Relaxed structures from a DFT study of these cases:
- N on Si's site with added H near the interface of SiO2 on Si(001) (model 2)
- N on Si's site near the interface of SiO2 on Si(001) (model 2)

They can include metastable forms and reference structures, such as a clean host or a free molecule. Learned potentials proposed many of the starting structures, and made any amorphous part.

A periodic cell (H7NO84Si166), relaxed in r2SCAN:
258
Lattice="12.1738 0 0 0 12.1738 0 0.0833 -0.0539 29.9199" pbc="T T T"
H 12.074 8.175 0.064
Si 9.028 6.937 0.215
Si 6.997 10.735 0.558
Si 4.075 5.234 0.671
O 7.809 7.915 0.675
Si 0.895 0.4 0.833
O 8.557 5.554 0.916
H 3.488 1.213 1.117
Si 10.023 2.996 1.099
O 3.825 6.783 1.071
Si 11.121 7.747 1.103
Si 4.875 1.732 1.234
Si 12.162 4.089 1.228
O 2.003 11.415 1.17
Si 10.867 11.631 1.278
O 2.946 9.09 1.898
Si 7.278 8.828 1.952
Si 6.098 0.023 2.245
Si 8.687 4.579 2.228
Si 1.091 2.325 2.308
Si 4.697 3.738 2.374
Si 3.501 7.638 2.424
Si 9.859 1.138 2.492
Si 12.015 6.059 2.472
Si 10.956 9.642 2.486
Si 2.47 10.55 2.478
Si 6.693 4.259 3.542
Si 5.543 7.992 3.52
Si 8.99 9.173 3.633
Si 7.868 0.656 3.672
Si 2.917 2.99 3.689
Si 1.756 6.665 3.715
Si 4.304 11.466 3.664
Si 10.22 5.453 3.813
Si 11.596 1.792 3.872
Si 0.6 10.205 3.854
Si 6.087 6.117 4.897
Si 3.634 1.156 5.003
Si 7.225 2.48 5.031
Si 8.444 10.975 5.031
Si 10.898 3.635 5.132
Si 2.348 4.824 5.057
Si 9.598 7.333 5.056
Si 4.883 9.666 5.071
Si 12.179 12.097 5.141
Si 1.19 8.41 5.195
Si 4.251 5.474 6.312
Si 1.857 0.54 6.435
Si 5.393 1.86 6.428
Si 9.057 3.022 6.429
Si 0.543 4.239 6.447
Si 7.806 6.7 6.407
Si 11.468 7.864 6.444
Si 6.658 10.355 6.428
Si 10.297 11.509 6.409
Si 3.05 9.021 6.493
Si 9.681 1.164 7.747
Si 6.049 0.02 7.756
Si 1.162 2.385 7.754
Si 4.756 3.721 7.815
Si 8.423 4.86 7.757
Si 12.069 6.027 7.802
Si 7.237 8.524 7.783
Si 10.917 9.701 7.794
Si 2.459 10.904 7.799
Si 3.622 7.158 7.853
Si 7.883 0.582 9.119
Si 11.532 1.706 9.095
Si 10.247 5.434 9.135
Si 9.084 9.104 9.132
Si 0.634 10.226 9.127
Si 4.239 11.651 9.143
Si 2.815 3.217 9.18
Si 6.632 4.282 9.158
Si 1.748 6.409 9.191
Si 5.436 7.919 9.169
N 1.981 4.711 10.121
Si 10.917 3.563 10.404
Si 3.608 1.339 10.508
Si 7.275 2.406 10.463
Si 6.143 6.142 10.537
Si 9.754 7.313 10.491
Si 1.281 8.387 10.519
Si 4.854 9.805 10.497
Si 8.522 10.946 10.49
Si 0.035 12.072 10.502
H 2.851 5.001 10.774
Si 0.69 4.268 11.494
Si 9.119 2.966 11.808
Si 11.572 7.943 11.844
Si 6.699 10.38 11.847
Si 1.862 0.552 11.869
Si 5.478 1.836 11.878
Si 4.371 5.518 11.87
Si 7.963 6.753 11.868
Si 3.074 9.15 11.878
Si 10.37 11.499 11.863
Si 1.322 2.519 13.012
Si 0.075 6.044 12.999
Si 8.547 4.836 13.095
Si 9.745 1.151 13.193
Si 4.987 3.714 13.195
Si 3.794 7.342 13.17
Si 7.387 8.624 13.228
Si 6.052 -0.021 13.253
Si 11.013 9.729 13.313
Si 2.461 10.934 13.333
Si 1.866 6.746 14.333
Si 11.659 1.868 14.37
Si 3.13 3.069 14.448
Si 10.382 5.425 14.385
Si 7.904 0.536 14.588
Si 6.811 4.265 14.558
Si 5.578 7.996 14.554
Si 9.178 9.184 14.699
Si 0.635 10.361 14.747
Si 4.296 11.51 14.742
Si 2.585 4.994 15.664
Si 11.023 3.623 15.752
Si 6.427 6.214 15.813
Si 9.488 7.115 15.822
Si 12.21 0.196 15.948
Si 3.693 1.31 15.92
Si 7.454 2.445 15.873
Si 1.198 8.349 15.933
Si 4.904 9.602 16.14
Si 8.534 11.007 16.15
O 7.968 6.636 16.401
Si 0.661 4.498 16.931
Si 4.27 6.044 17.008
Si 11.541 7.295 17.105
Si 10.171 0.302 17.209
Si 5.589 1.995 17.183
Si 9.411 2.626 17.176
Si 1.835 0.934 17.315
Si 3.245 8.227 17.274
O 12.178 5.866 17.592
Si 6.794 9.99 17.554
O 5.339 3.349 18.051
H 2.19 11.962 18.193
O 5.986 0.857 18.264
Si 1.491 3.013 18.496
O 11.371 8.102 18.499
O 9.203 3.41 18.632
Si 4.295 4.415 18.679
O 2.995 8.51 18.881
O 2.919 3.618 19.029
Si 6.041 11.619 19.033
O 9.936 10.179 19.151
Si 7.32 8.409 19.349
O 8.872 7.856 19.404
Si 10.534 11.668 19.368
O 6.29 7.141 19.496
Si 10.278 8.658 19.526
O 4.559 11.336 19.639
O 0.495 2.936 19.776
O 12.097 11.68 19.847
O 4.916 4.942 20.077
Si 8.939 3.239 20.226
O 7.076 11.733 20.282
O 7.921 2.01 20.456
Si 2.944 8.313 20.49
O 9.679 0.102 20.607
Si 5.408 6.372 20.641
H 7.114 9.219 20.571
O 2.354 0.028 20.806
O 1.455 7.872 20.944
Si 8.158 0.507 21.004
O 10.337 2.908 20.963
O 8.266 4.519 20.968
O 4.093 7.266 20.979
O 11.004 8.672 20.959
Si 3.667 11.252 20.979
Si 11.923 2.762 21.19
O 3.225 9.724 21.209
Si 0.775 12.106 21.171
Si 12.207 7.902 21.72
O 0.189 1.316 21.759
O 11.7 6.373 21.815
O 6.329 6.004 21.932
O 4.558 11.684 22.248
O 0.161 3.857 22.287
Si 7.354 4.79 22.297
O 0.657 10.984 22.302
H 8.009 0.41 22.459
O 6.596 3.414 22.732
Si 12.014 5.282 22.953
O 0.127 8.629 23.176
O 8.253 5.213 23.584
Si 12.223 10.204 23.561
O 4.967 1.571 23.731
O 1.147 5.795 23.73
Si 4.595 0.006 23.779
O 10.707 10.736 23.791
O 10.819 5.273 24.024
Si 6.115 2.639 24.075
O 3.139 11.926 24.44
Si 9.425 4.776 24.621
O 9.547 3.163 24.747
O 5.704 11.406 24.651
O 7.327 1.843 24.815
O 8.196 10.63 24.774
O 0.957 10.494 24.878
O 3.229 5.2 25.02
O 5.595 6.348 24.956
O 6.304 8.878 24.962
Si 9.718 11.083 25.026
O 5.49 3.737 25.071
O 9.658 0.525 25.239
Si 1.646 5.393 25.198
Si 8.823 1.901 25.446
Si 6.718 10.387 25.36
Si 4.739 5.085 25.497
Si 2.378 10.979 25.501
O 0.966 3.965 25.608
Si 6.03 7.595 25.886
O 3.302 9.707 25.886
O 9.191 5.45 26.079
O 1.275 6.603 26.215
O 10.293 10.164 26.225
O 2.896 2.447 26.588
O 7.361 7.236 26.729
O 0.435 1.546 26.827
Si 1.358 2.903 26.777
O 4.835 7.896 26.934
O 2.133 11.745 26.902
O 8.735 2.209 27.029
O 6.667 10.527 26.994
O 4.726 5.144 27.115
H 3.605 2.658 27.205
Si 8.262 6.015 27.279
Si 3.714 8.991 27.288
O 12.001 8.492 27.502
Si 1.077 7.423 27.599
Si 11.107 9.862 27.576
Si 0.881 0.22 27.683
O 7.294 4.803 27.776
O 2.408 8.295 27.937
O 11.982 11.2 27.86
O 5.415 2.908 28.102
O 1.099 3.693 28.148
Si 5.757 4.5 28.163
O 5.49 0.283 28.273
O 4.403 10.045 28.323
Si 5.818 10.856 28.365
O 9.255 0.135 28.507
Si 8.849 1.704 28.544
O 9.132 6.589 28.526
O 0.9 6.279 28.751
O 9.979 9.772 28.764
Si 5.843 1.66 29.059
O 1.241 0.73 29.183
O 7.436 1.806 29.319
Si 1.279 4.781 29.306
O 9.855 2.632 29.405
O 5.463 5.123 29.618
Si 9.365 11.075 29.592
O 2.853 4.704 29.753

A periodic cell (H7NO84Si166), relaxed in r2SCAN:
258
Lattice="12.1738 0 0 0 12.1738 0 0.0833 -0.0539 29.9199" pbc="T T T"
H 12.165 8.201 0.081
Si 9.103 6.965 0.216
Si 7.043 10.752 0.555
Si 4.126 5.261 0.683
O 7.888 7.947 0.681
Si 0.957 0.412 0.829
O 8.646 5.589 0.938
H 3.548 1.236 1.141
Si 10.084 3.017 1.101
O 3.892 6.813 1.076
Si 11.201 7.775 1.111
Si 4.933 1.766 1.238
Si 0.046 4.106 1.231
O 2.061 11.427 1.175
Si 10.93 11.65 1.271
O 3.005 9.109 1.914
Si 7.358 8.85 1.964
Si 6.167 0.059 2.231
Si 8.765 4.604 2.242
Si 1.158 2.343 2.306
Si 4.758 3.767 2.384
Si 3.569 7.66 2.435
Si 9.947 1.158 2.494
Si 12.085 6.078 2.477
Si 11.03 9.674 2.496
Si 2.534 10.573 2.487
Si 6.767 4.282 3.538
Si 5.621 8.012 3.517
Si 7.957 0.664 3.647
Si 4.373 11.506 3.642
Si 2.979 3.014 3.696
Si 1.824 6.684 3.723
Si 9.079 9.184 3.659
Si 10.305 5.465 3.836
Si 11.675 1.819 3.887
Si 0.665 10.247 3.879
Si 6.171 6.138 4.897
Si 3.692 1.175 5.004
Si 7.339 2.487 4.994
Si 4.971 9.719 5.033
Si 8.526 11.001 5.036
Si 2.424 4.848 5.07
Si 9.705 7.341 5.097
Si 10.997 3.659 5.166
Si 1.248 8.433 5.196
Si 0.088 12.147 5.184
Si 5.517 1.831 6.349
Si 4.334 5.501 6.309
Si 9.142 3.03 6.434
Si 7.891 6.706 6.417
Si 3.123 9.119 6.417
Si 6.731 10.373 6.42
Si 10.369 11.539 6.428
Si 1.93 0.626 6.503
Si 0.64 4.273 6.494
Si 11.583 7.849 6.521
Si 4.923 3.664 7.705
Si 3.697 7.293 7.75
Si 6.11 0.025 7.753
Si 9.767 1.192 7.78
Si 8.545 4.875 7.766
Si 7.313 8.542 7.77
Si 10.97 9.715 7.803
Si 2.495 10.932 7.801
Si 1.278 2.492 7.88
Si 0.061 6.016 7.93
Si 7.937 0.591 9.121
Si 6.728 4.266 9.12
Si 5.488 7.96 9.126
Si 9.133 9.115 9.137
Si 0.663 10.249 9.138
Si 4.278 11.657 9.134
Si 11.595 1.77 9.161
Si 3.1 3.268 9.215
Si 10.347 5.415 9.189
H 4.022 5.377 9.318
Si 1.996 6.504 9.257
N 3.229 5.106 9.924
Si 3.627 1.314 10.523
Si 7.284 2.395 10.469
Si 10.958 3.575 10.535
Si 6.149 6.135 10.473
Si 9.754 7.302 10.487
Si 1.269 8.41 10.542
Si 4.859 9.806 10.489
Si 8.532 10.942 10.494
Si 0.041 12.083 10.519
Si 4.192 5.451 11.604
Si 0.695 4.301 11.657
Si 9.102 2.943 11.825
Si 6.693 10.369 11.839
Si 1.835 0.595 11.895
Si 5.481 1.782 11.864
Si 7.943 6.733 11.862
Si 11.554 7.897 11.881
Si 3.038 9.204 11.865
Si 10.365 11.49 11.877
Si 3.606 7.273 13.038
Si 1.175 2.499 13.09
Si 4.802 3.661 13.082
Si 8.476 4.808 13.09
Si 12.092 5.981 13.096
Si 9.691 1.119 13.216
Si 7.329 8.59 13.211
Si 10.964 9.699 13.32
Si 2.405 10.954 13.346
Si 6.014 12.116 13.261
Si 1.748 6.707 14.34
Si 11.574 1.798 14.442
Si 5.464 7.894 14.432
Si 3.019 3.026 14.455
Si 6.662 4.275 14.456
Si 10.242 5.411 14.466
Si 7.846 0.503 14.593
Si 9.111 9.15 14.702
Si 4.242 11.489 14.74
Si 0.572 10.342 14.764
Si 2.513 4.968 15.666
Si 7.347 2.451 15.8
Si 10.934 3.591 15.78
Si 6.309 6.182 15.785
Si 3.629 1.284 15.929
Si 9.364 7.092 15.86
Si 1.134 8.327 15.94
Si 12.112 0.143 16.011
Si 4.82 9.52 16.058
Si 8.455 10.968 16.151
O 7.819 6.635 16.41
Si 0.581 4.478 16.939
Si 4.192 6.008 17.011
Si 11.459 7.279 17.108
Si 10.057 0.272 17.244
Si 5.531 1.978 17.16
Si 9.296 2.604 17.166
Si 1.764 0.908 17.326
Si 3.179 8.196 17.264
Si 6.707 9.912 17.505
O 12.1 5.851 17.593
O 5.29 3.301 18.08
O 6.016 0.813 18.178
H 2.15 11.954 18.213
Si 1.432 2.994 18.498
O 11.322 8.101 18.498
O 9.069 3.365 18.629
Si 4.246 4.381 18.687
O 2.987 8.522 18.869
O 2.864 3.595 19.026
Si 5.992 11.585 18.969
O 9.869 10.159 19.181
Si 7.266 8.366 19.321
O 8.824 7.827 19.392
Si 10.454 11.652 19.403
O 6.247 7.092 19.48
Si 10.226 8.636 19.533
O 4.504 11.392 19.594
O 0.452 2.918 19.789
O 12.028 11.669 19.854
O 4.854 4.919 20.087
Si 8.863 3.199 20.232
O 7.051 11.679 20.199
O 7.85 1.972 20.502
Si 2.93 8.329 20.479
H 7.048 9.187 20.534
Si 5.364 6.348 20.639
O 9.616 0.068 20.663
O 2.303 0.027 20.787
O 10.282 2.874 20.931
O 1.431 7.914 20.927
Si 3.637 11.28 20.95
Si 8.075 0.453 21.005
O 8.22 4.495 20.97
O 4.06 7.263 20.972
O 10.956 8.637 20.966
Si 11.863 2.737 21.192
O 3.24 9.739 21.188
Si 0.728 12.092 21.166
Si 12.188 7.896 21.71
O 0.133 1.293 21.766
O 11.724 6.354 21.796
O 6.288 5.99 21.931
O 4.54 11.735 22.205
O 0.09 3.828 22.297
Si 7.329 4.791 22.305
O 0.646 10.96 22.291
H 7.858 0.312 22.447
O 6.586 3.417 22.764
Si 12.007 5.271 22.948
O 0.105 8.613 23.173
O 8.247 5.237 23.572
Si 12.22 10.189 23.56
O 1.159 5.758 23.714
Si 4.594 0.006 23.752
O 4.967 1.57 23.755
O 10.713 10.738 23.797
O 10.815 5.307 24.023
Si 6.112 2.638 24.105
O 3.14 11.907 24.411
Si 9.419 4.799 24.61
O 5.707 11.383 24.597
O 9.537 3.184 24.727
O 7.328 1.847 24.846
O 8.208 10.648 24.773
O 0.97 10.47 24.869
O 3.245 5.233 25.035
O 5.632 6.344 24.977
O 6.333 8.874 24.96
Si 9.729 11.1 25.029
O 5.482 3.735 25.1
O 9.671 0.544 25.229
Si 1.656 5.401 25.194
Si 6.726 10.393 25.343
Si 8.837 1.919 25.446
Si 4.752 5.097 25.517
Si 2.389 10.968 25.484
O 0.987 3.974 25.624
Si 6.059 7.601 25.897
O 3.326 9.707 25.877
O 9.197 5.471 26.071
O 1.271 6.624 26.191
O 10.305 10.192 26.236
O 2.93 2.446 26.561
O 0.466 1.557 26.836
Si 1.397 2.908 26.78
O 7.386 7.259 26.754
O 4.859 7.907 26.938
O 2.153 11.746 26.878
O 8.786 2.234 27.029
O 6.666 10.552 26.974
O 4.743 5.159 27.135
H 3.645 2.647 27.175
Si 8.291 6.034 27.288
Si 3.735 9.001 27.285
O 12.017 8.504 27.499
Si 1.092 7.434 27.585
Si 11.131 9.879 27.578
Si 0.917 0.226 27.68
O 7.323 4.82 27.78
O 2.426 8.302 27.924
O 12.014 11.21 27.863
O 5.451 2.92 28.097
O 1.178 3.69 28.162
Si 5.788 4.513 28.169
O 5.514 0.297 28.287
O 4.421 10.058 28.32
Si 5.838 10.868 28.361
O 9.305 0.158 28.508
Si 8.895 1.726 28.544
O 9.178 6.599 28.529
O 0.925 6.281 28.731
O 10.012 9.789 28.774
Si 5.881 1.677 29.059
O 1.303 0.728 29.176
O 7.476 1.821 29.308
Si 1.328 4.796 29.307
O 9.895 2.655 29.411
O 5.511 5.131 29.628
Si 9.408 11.1 29.597
O 2.897 4.744 29.768

A periodic cell (H7NO84Si166), relaxed in r2SCAN:
258
Lattice="12.1738 0 0 0 12.1738 0 0.0833 -0.0539 29.9199" pbc="T T T"
H 12.067 8.17 0.063
Si 9.021 6.934 0.217
Si 6.994 10.735 0.559
Si 4.071 5.231 0.673
O 7.802 7.914 0.674
Si 0.891 0.399 0.835
O 8.546 5.552 0.917
H 3.485 1.211 1.115
Si 10.02 2.995 1.099
O 3.817 6.779 1.073
Si 11.115 7.742 1.103
Si 4.872 1.729 1.237
Si 12.158 4.088 1.229
O 1.999 11.414 1.17
Si 10.862 11.63 1.28
Si 7.271 8.827 1.95
O 2.942 9.088 1.897
Si 6.093 0.018 2.249
Si 8.681 4.576 2.228
Si 1.086 2.323 2.31
Si 4.691 3.735 2.375
Si 3.493 7.636 2.426
Si 9.851 1.137 2.494
Si 12.01 6.058 2.474
Si 10.948 9.638 2.484
Si 2.464 10.547 2.478
Si 6.688 4.255 3.543
Si 5.538 7.989 3.52
Si 8.981 9.172 3.63
Si 7.86 0.655 3.677
Si 2.912 2.986 3.692
Si 1.751 6.661 3.718
Si 4.298 11.459 3.669
Si 10.214 5.449 3.812
Si 11.589 1.789 3.873
Si 0.594 10.198 3.851
Si 6.08 6.113 4.896
Si 3.627 1.151 5.005
Si 7.213 2.479 5.037
Si 9.586 7.332 5.049
Si 8.437 10.972 5.032
Si 10.895 3.633 5.134
Si 2.341 4.819 5.06
Si 4.873 9.656 5.077
Si 12.17 12.088 5.135
Si 1.183 8.407 5.196
Si 4.248 5.47 6.312
Si 1.847 0.524 6.426
Si 5.378 1.864 6.438
Si 9.051 3.018 6.429
Si 7.799 6.696 6.405
Si 11.453 7.864 6.434
Si 6.649 10.353 6.427
Si 10.291 11.505 6.41
Si 0.537 4.233 6.453
Si 3.042 9.003 6.506
Si 9.681 1.161 7.747
Si 1.167 2.366 7.743
Si 6.04 0.019 7.756
Si 4.724 3.724 7.83
Si 8.421 4.858 7.756
Si 12.065 6.039 7.792
Si 7.233 8.521 7.78
Si 10.915 9.697 7.792
Si 2.454 10.895 7.799
Si 3.602 7.133 7.869
Si 7.879 0.579 9.114
Si 11.534 1.703 9.092
Si 6.625 4.271 9.149
Si 10.252 5.423 9.131
Si 9.082 9.1 9.132
Si 0.637 10.204 9.129
Si 4.228 11.665 9.143
Si 2.751 3.28 9.204
Si 1.741 6.312 9.219
Si 5.423 7.926 9.162
N 1.818 4.65 9.988
Si 10.911 3.553 10.414
Si 3.589 1.367 10.499
Si 7.27 2.401 10.461
Si 6.197 6.161 10.508
Si 9.77 7.309 10.485
Si 1.291 8.349 10.508
Si 4.853 9.815 10.494
Si 8.524 10.945 10.487
Si 0.038 12.062 10.496
H 3.38 5.178 11.177
Si 0.735 4.277 11.41
Si 9.112 2.957 11.804
Si 11.584 7.941 11.844
Si 6.702 10.38 11.844
Si 1.862 0.554 11.866
Si 5.473 1.823 11.866
Si 7.993 6.757 11.878
Si 3.071 9.157 11.866
Si 10.374 11.496 11.86
Si 4.534 5.571 11.999
Si 1.326 2.537 12.983
Si 0.098 6.027 12.968
Si 8.563 4.83 13.096
Si 9.75 1.149 13.19
Si 5.021 3.665 13.245
Si 3.795 7.399 13.221
Si 7.4 8.63 13.228
Si 6.056 -0.025 13.254
Si 11.02 9.728 13.309
Si 2.461 10.937 13.329
Si 1.862 6.738 14.337
Si 11.671 1.876 14.355
Si 10.406 5.423 14.373
Si 3.121 3.066 14.451
Si 7.912 0.532 14.586
Si 6.843 4.263 14.578
Si 5.605 8.013 14.576
Si 9.191 9.184 14.701
Si 0.639 10.361 14.744
Si 4.297 11.509 14.74
Si 11.032 3.622 15.747
Si 2.594 4.993 15.669
Si 6.44 6.215 15.824
Si 9.503 7.112 15.816
Si 12.216 0.202 15.937
Si 3.695 1.308 15.921
Si 7.465 2.433 15.883
Si 1.2 8.349 15.933
Si 4.909 9.612 16.153
Si 8.542 11.007 16.151
O 7.984 6.631 16.401
Si 0.668 4.495 16.932
Si 4.277 6.045 17.013
Si 11.548 7.291 17.107
Si 10.181 0.304 17.205
Si 5.592 1.995 17.184
Si 9.424 2.627 17.177
Si 1.837 0.932 17.316
Si 3.249 8.228 17.277
O 12.187 5.863 17.593
Si 6.803 9.995 17.561
O 5.344 3.352 18.047
H 2.189 11.957 18.191
O 5.983 0.859 18.27
Si 1.496 3.01 18.498
O 11.372 8.094 18.502
O 9.213 3.414 18.631
Si 4.3 4.414 18.682
O 2.996 8.509 18.883
O 2.925 3.615 19.03
Si 6.044 11.621 19.039
O 9.945 10.179 19.143
O 8.873 7.861 19.411
Si 7.322 8.411 19.355
Si 10.541 11.669 19.365
O 6.291 7.144 19.498
Si 10.282 8.659 19.527
O 4.562 11.334 19.642
O 0.499 2.938 19.777
O 12.103 11.681 19.846
O 4.922 4.941 20.078
Si 8.944 3.242 20.226
O 7.077 11.736 20.289
O 7.927 2.011 20.45
Si 2.945 8.312 20.493
O 9.682 0.101 20.601
Si 5.411 6.372 20.643
H 7.112 9.221 20.578
O 2.358 0.027 20.808
O 1.456 7.872 20.945
Si 8.164 0.511 21.004
O 10.341 2.907 20.963
O 8.27 4.519 20.969
O 4.094 7.263 20.979
O 11.008 8.676 20.961
Si 3.67 11.251 20.983
Si 11.927 2.763 21.192
O 3.228 9.722 21.211
Si 0.779 12.106 21.172
Si 12.209 7.903 21.723
O 0.194 1.317 21.759
O 11.699 6.375 21.817
O 6.333 6.005 21.932
O 0.163 3.86 22.288
Si 7.357 4.789 22.297
O 0.657 10.984 22.302
O 4.561 11.682 22.252
H 8.021 0.418 22.459
O 6.597 3.414 22.73
Si 12.014 5.285 22.955
O 0.129 8.631 23.178
O 8.254 5.211 23.585
Si 12.222 10.207 23.563
O 4.968 1.572 23.731
O 1.147 5.799 23.731
Si 4.596 0.007 23.782
O 10.705 10.737 23.79
O 10.819 5.275 24.025
Si 6.116 2.639 24.074
O 3.139 11.927 24.442
Si 9.425 4.775 24.623
O 9.549 3.162 24.747
O 5.704 11.408 24.655
O 7.329 1.844 24.813
O 8.195 10.63 24.774
O 0.956 10.499 24.879
O 3.228 5.2 25.019
O 5.593 6.349 24.955
O 6.303 8.879 24.963
Si 9.718 11.083 25.026
O 5.491 3.739 25.07
O 9.658 0.524 25.239
Si 1.646 5.394 25.199
Si 8.824 1.901 25.446
Si 6.718 10.388 25.364
Si 4.738 5.086 25.498
Si 2.377 10.982 25.503
O 0.964 3.967 25.607
Si 6.028 7.595 25.887
O 3.299 9.708 25.887
O 9.189 5.448 26.082
O 1.275 6.604 26.216
O 10.293 10.163 26.224
O 2.895 2.46 26.585
O 7.359 7.233 26.729
O 0.433 1.547 26.826
Si 1.354 2.906 26.777
O 4.833 7.897 26.934
O 2.132 11.748 26.903
O 8.734 2.209 27.029
O 6.668 10.527 26.997
O 4.725 5.144 27.115
H 3.599 2.646 27.215
Si 8.259 6.013 27.281
Si 3.712 8.992 27.29
O 12 8.492 27.503
Si 1.076 7.424 27.601
Si 11.105 9.862 27.577
Si 0.878 0.222 27.684
O 7.29 4.801 27.777
O 2.407 8.296 27.939
O 11.979 11.2 27.858
O 5.409 2.907 28.106
O 1.091 3.695 28.148
Si 5.754 4.499 28.165
O 5.489 0.284 28.273
O 4.402 10.046 28.323
Si 5.817 10.857 28.368
O 9.251 0.134 28.506
Si 8.847 1.704 28.544
O 9.128 6.586 28.528
O 0.899 6.279 28.753
O 9.977 9.773 28.764
Si 5.84 1.66 29.062
O 1.236 0.73 29.185
O 7.434 1.809 29.319
Si 1.276 4.78 29.308
O 9.854 2.631 29.405
O 5.459 5.123 29.619
Si 9.362 11.074 29.593
O 2.85 4.7 29.751
